Calculated properties

r2SCAN on HSE06 geometries predicts that the Sc_{Mg}–Hᵢ center in cubic MgO (space group Fm3̄m) (defect charge +1, electron spin 1/2, point symmetry close to C_3v) (remark: this charge is never the stable one) has a total net spin on hydrogen atoms of 0.44 electrons, a total net spin on magnesium atoms of 0.02 electrons, a total net spin on oxygen atoms of 0.49 electrons and a total net spin on scandium atoms of 0.05 electrons.

DD-PBE0 on HSE06 geometries predicts that Sc on Hf's site next to interstitial H in HfO2 (space group Pca21) (charge -1, spin 1/2, about C1 symmetry) (remark: this charge is never the stable one; the electron may be partly the host's own) has a total net spin on hydrogen atoms of 0.26 electrons, a total net spin on hafnium atoms of 0.42 electrons, a total net spin on oxygen atoms of 0.32 electrons and a total net spin on scandium atoms of 0.00 electrons.

PBEsol on HSE06 geometries predicts that La on Hf's site next to interstitial H in HfSiO4 (space group I41/amd) (charge +2, spin 1, about C1 symmetry) (remark: the defect's images may have set the spin's place) has a total net spin on hydrogen atoms of 0.00 electrons, a total net spin on hafnium atoms of -0.03 electrons, a total net spin on lanthanum atoms of 0.01 electrons, a total net spin on oxygen atoms of 2.03 electrons and a total net spin on silicon atoms of -0.01 electrons.